* Sc2NS (R-3m): DFT (r2SCAN) electron-phonon resistivity at 300 K 25.8 micro-ohm cm
* CdY2Ag (P4/mmm), -1.2% (001) biaxial strain: DFT (PBEsol) (remark: doubtful: differences from other cells or methods may come from unequal k-meshes, smearings or other settings; without LO-TO splitting) maximum zone-center phonon frequency (no LO-TO splitting) 143 cm^-1
* W3Cr (Cmmm): SevenNet-l3i5 (machine-learned potential) Hill shear modulus 79.29 GPa, modulus of elasticity (Hill average) 220.2 GPa, Poisson's ratio νH in the Hill approximation 0.389, polycrystalline longitudinal sound velocity 5.139 km s⁻¹, polycrystalline transverse sound velocity 2.194 km s⁻¹, Debye characteristic temperature from elastic data 298.0 K
* NbAuLi (Cmme), P = 12 GPa: hybrid DFT (HSE06) volume 14.5 Å^3/atom
* ScIn3GaN5 (R3m): evGW0@r²SCAN computed lowest direct band-gap energy E_dir 1.075 eV
* Ni2B (dinickel boride) (I4/mcm), +2.4% uniaxial deformation along [001], cell otherwise fixed: rev-vdW-DF2 DOS near EF (about ±0.2 eV) 0.599 states/eV per atom
* CsScSe2 (R3m): DFT (PBEsol) elastic constant C33 94.72 GPa, elastic constant C44 23.31 GPa, Poisson's ratio νH in the Hill approximation 0.258, polycrystalline longitudinal sound velocity 3.875 km s⁻¹, polycrystalline transverse sound velocity 2.213 km s⁻¹, Debye characteristic temperature from elastic data 241.1 K
* fluorite-type cobalt disilicide (Fm-3m), biaxially strained by +2% in the (111) plane, cell otherwise fixed: r²SCAN+rVV10 basal-plane ρλ 9.549 10⁻¹⁶ Ω m², c-axis resistivity–mean free path product 9.477 10⁻¹⁶ Ω m², energy relative to the unstrained structure 14.03 meV per atom, direction-averaged in-plane stress σip (positive for tension) 8.598 GPa
* MgAg2SnSe4 (I-42m): HSEsol electron band mass 0.13 mₑ
* Cs2NaAlBrF5 (I4mm): r²SCAN+D3(BJ) hole effective mass (harmonic mean over directions) 1.022 mₑ, highest zone-center phonon frequency of the computed cell 590.2 cm^-1
* ZrTaNbRu3 (P4mm): DFT (PBEsol) lowest zone-centre optic mode frequency (negative when imaginary) 71.79 cm^-1
* BaPt3P (P4mm): DFT-LDA DOS near EF (about ±0.2 eV) 0.600 states/eV per atom
* HgAlSBr (P3m1), constrained to the HgAlSCl lattice: r²SCAN+D3(BJ) computed VBM–CBM gap 1.62 eV
* Hf2ZrS2Se4 (C2/m): HSE06+D3(BJ) volume 23.0 Å^3/atom
* Ca2CuNiIn4 (Amm2): MACE-MPA-0 (machine-learned potential) lowest zone-centre optic mode frequency (negative when imaginary) 63.77 cm^-1
* ordered Na0.5Li0.5Se (P-6m2): DFT-LDA DOS near EF (about ±0.2 eV) 0.384 states/eV per atom, average electron speed at the Fermi level 5.934 10⁵ m/s, Hill shear modulus 8.70 GPa, modulus of elasticity (Hill average) 24.19 GPa, elastic constant C11 44.07 GPa, elastic constant C12 32.07 GPa
* Al3PAsSb (C222): WC electron band mass 0.31 mₑ
* ZnPd3 (I4/mmm): r²SCAN+SOC volume 14.5 Å^3/atom
* MgCd3S2Se2 (R-3m): DFT (PBEsol) DOS near EF (about ±0.2 eV) 0.067 states/eV per atom
* Ga4PAs2Sb (I-4): SevenNet-0 (machine-learned potential) (remark: without LO-TO splitting) maximum zone-center phonon frequency (no LO-TO splitting) 302 cm^-1
* Li2AcAlTe3S (Cm): MACE-MPA-0 (machine-learned potential) bulk modulus K 33 GPa
* ScIrGa5 (P4/mmm): PET-OMat-S (machine-learned potential) lowest zone-centre optic mode frequency (negative when imaginary) 83.43 cm^-1
* NbMoAs2 (P3m1): DFT (PBEsol) formation energy per atom -0.49 eV/atom
* Mg3Pd2In (P4/mmm): rVV10 DOS near EF (about ±0.2 eV) 0.346 states/eV per atom
* Li2BaTiO4 (I-42m): TASK hole effective mass (harmonic mean over directions) 1.370 mₑ
* Ba2ScNaO4 (P4/mmm): DFT-LDA volume 17.7 Å^3/atom
* SrCaAlNbO6 (F-43m): vdW-DF-cx (remark: doubtful: the cell and its end members may not have kept one structure) formation energy referenced to the Fm-3m phases of Sr2AlNbO6 and Ca2AlNbO6 3.102 meV per atom
* PbMoF6 (R-3): vdW-DF (remark: doubtful: it relaxed to a cell whose proportions differ from the given one's by over 8%) volume 17.0 Å^3/atom
* In4NSb3 (P3m1): vdW-DF DOS near EF (about ±0.2 eV) 0.246 states/eV per atom
* Ca3AsBr3 (Pm-3m): DFT-LDA (remark: without LO-TO splitting) maximum zone-center phonon frequency (no LO-TO splitting) 215 cm^-1
* Cs5HBr4 (C2/m): DFT (r2SCAN) theoretical density 3.558 g/cc, mean nearest-neighbour distance 3.508 Å, lattice parameter a 16.82 Å, lattice constant b 5.056 Å, c 12.42 Å, lattice parameter β (conventional cell) 119.5 degrees
* MgLiVO4 (Cmcm): vdW-DF2 (remark: without LO-TO splitting) maximum zone-center phonon frequency (no LO-TO splitting) 859 cm^-1